First-principles data

Ba2SrCl6 (P-62m, No. 189), Se on the Cl site (Se_Cl) (12-fold site), substitution level 1/36; HSE06 (remark: doubtful); highest spin magnetic moment among all atomic sites: 0.737 Bohr magnetons
MnPtTe4 (P2/m, No. 10); HSE06; highest spin magnetic moment among all atomic sites: 3.809 Bohr magnetons
americium trichloride (AmCl3) (P6_3/m, No. 176); GAM; highest spin magnetic moment among all atomic sites: 6.185 Bohr magnetons
CaBe2Ge2-type ThCo2P2, (100) face, film thickness 4.0 Å; r2SCAN; highest spin magnetic moment among all atomic sites: 0.000 Bohr magnetons